La4HfZr2O12 [R-3]
functional: PBE
remark: doubtful: it includes the strain energy of another functional's geometry
mixing energy relative to La4Zr3O12 and La4Hf3O12 in the R-3 structure: -1.493 meV/atom